TiAu2 (I4/mmm) was studied in DFT-PBEsol, where its intraband plasma frequency ω_p (E ∥ c) equals 1.787 eV, its orientation-averaged ρλ product equals 24.56 10⁻¹⁶ Ω m², its ρ_0λ within the basal plane equals 21.82 10⁻¹⁶ Ω m² and its bulk resistivity × MFP, c direction equals 32.78 10⁻¹⁶ Ω m². NiCu (P4/nmm) was studied in DFT-PBEsol, where its intraband plasma frequency ω_p (E ∥ c) equals 5.011 eV, its orientation-averaged ρλ product equals 6.963 10⁻¹⁶ Ω m², its ρ_0λ within the basal plane equals 6.214 10⁻¹⁶ Ω m² and its bulk resistivity × MFP, c direction equals 9.175 10⁻¹⁶ Ω m². Within DFT-PBEsol, HfTaN2 (P-3m1) (remark: doubtful) is found to have an intraband plasma frequency ω_p (E ∥ c) of 3.872 eV. Within DFT-PBE, CuCo2Ni (I4/mmm) is found to have an intraband plasma frequency ω_p (E ∥ c) of 6.067 eV, an orientation-averaged ρλ product of 6.632 10⁻¹⁶ Ω m², a ρ_0λ within the basal plane of 6.460 10⁻¹⁶ Ω m² and a bulk resistivity × MFP, c direction of 7.004 10⁻¹⁶ Ω m². Within DFT-PBEsol, PdCoNi2 (P-6m2) is found to have an intraband plasma frequency ω_p (E ∥ c) of 5.155 eV, an orientation-averaged ρλ product of 6.093 10⁻¹⁶ Ω m², a ρ_0λ within the basal plane of 5.110 10⁻¹⁶ Ω m² and a bulk resistivity × MFP, c direction of 9.906 10⁻¹⁶ Ω m². W2CrN3 (P-6m2) (on the lattice of W2MoN3) was studied in DFT-PBE (remark: doubtful), where its intraband plasma frequency ω_p (E ∥ c) equals 2.253 eV. Within DFT-PBE, NiPd (R-3m) is found to have an intraband plasma frequency ω_p (E ∥ c) of 6.517 eV, an orientation-averaged ρλ product of 5.340 10⁻¹⁶ Ω m², a ρ_0λ within the basal plane of 5.457 10⁻¹⁶ Ω m² and a bulk resistivity × MFP, c direction of 5.121 10⁻¹⁶ Ω m². Within DFT-PBEsol, FeCoNi (P3m1) is found to have an intraband plasma frequency ω_p (E ∥ c) of 5.176 eV, an orientation-averaged ρλ product of 6.566 10⁻¹⁶ Ω m², a ρ_0λ within the basal plane of 5.829 10⁻¹⁶ Ω m² and a bulk resistivity × MFP, c direction of 8.784 10⁻¹⁶ Ω m². MnFe (P4/mmm) (on the lattice of MnGa) was studied in DFT-PBE, where its intraband plasma frequency ω_p (E ∥ c) equals 5.192 eV, its orientation-averaged ρλ product equals 6.739 10⁻¹⁶ Ω m² and its ρ_0λ within the basal plane equals 6.091 10⁻¹⁶ Ω m². CoIrAgCu (P3m1) (on the lattice of RuIrAgCu) was studied in DFT-PBE (remark: doubtful), where its intraband plasma frequency ω_p (E ∥ c) equals 4.471 eV. Within PBE+D3(BJ), VSe2 (R3m) is found to have an intraband plasma frequency ω_p (E ∥ c) of 1.558 eV, an orientation-averaged ρλ product of 34.87 10⁻¹⁶ Ω m², a ρ_0λ within the basal plane of 25.72 10⁻¹⁶ Ω m² and a bulk resistivity × MFP, c direction of 121.0 10⁻¹⁶ Ω m². CoFe2Ni (P4mm) was studied in DFT-PBE, where its intraband plasma frequency ω_p (E ∥ c) equals 5.528 eV, its orientation-averaged ρλ product equals 7.182 10⁻¹⁶ Ω m², its ρ_0λ within the basal plane equals 6.814 10⁻¹⁶ Ω m² and its bulk resistivity × MFP, c direction equals 8.054 10⁻¹⁶ Ω m².